Calculated properties

| crystal | space group | system | method | result |
|---|---|---|---|---|
| delta′-LiAl3 | Pm-3m | (100) surface | DFT (r2SCAN) | surface energy per unit area 1.02 J/m^2 |
| MgTi4N2 (130) surface | Cmcm, No. 63 | - | DFT (r2SCAN) | chlorine adsorption energy calculated with the r²SCAN functional -2.816 eV |
| Ag4Cu4Al8Te15S (111) surface | P1, No. 1 | - | DFT (r2SCAN) | surface energy per unit area 0.38 J/m^2 |
| La2PbTe (210) surface | P4/mmm, No. 123 | - | r²SCAN+rVV10 | surface energy per unit area 0.86 J/m^2 |
| Zn5TeSe4 | R3m, No. 160 | - | DFT (r2SCAN) | ionisation energy of a hydrogen-like donor 18.1 meV; aB* of a hydrogen-like donor 40.3 Å; static dielectric constant for point-charge screening 9.9 |
| SnSiTe3 (10-13) surface | P-31m, No. 162 | - | r²SCAN+rVV10 | surface energy per unit area 0.28 J/m^2 |
| Ta5N6 (0001) surface | P63/mcm, No. 193 | - | DFT-PBEsol | surface energy per unit area 2.52 J/m^2 |
| LiAg2Sn | P63/mmc, No. 194 | - | DFT (r2SCAN) | B0 65 GPa |